Within rev-vdW-DF2, O diffusion in Ir (bulk) (remark: the same calculation in r2SCAN missed its lab check) is found to have a relative stability of substitutional O (energy above the lowest-energy O state there) of 0.00 eV and an energy difference between interstitial O and the most stable state of O there of 0.26 eV.

Within RPBE, grain boundary diffusion of O along the Σ7 (321)[-111] symmetric tilt boundary in fcc Cu (remark: the same calculation in r2SCAN missed its lab check) is found to have a relative stability of substitutional O (energy above the lowest-energy O state there) of 0.10 eV and an energy difference between interstitial O and the most stable state of O there of 0.00 eV.

Within PBEsol, O diffusion along the coincidence interface of Ir(111) with β-Si3N4(0001) (matched at 25:3 surface cells, rotated by 30°, Si3N4 strained by 3.2% and 3.2%) (remark: the same calculation in r2SCAN missed its lab check; an idealized interface) is found to have a relative stability of substitutional O (energy above the lowest-energy O state there) of 0.00 eV.

O diffusion along the Σ17 (530)[001] symmetric tilt grain boundary in bcc Mo was studied in PBEsol (remark: the same calculation in r2SCAN missed its lab check), where its relative stability of substitutional O (energy above the lowest-energy O state there) equals 0.98 eV and its energy difference between interstitial O and the most stable state of O there equals 0.00 eV.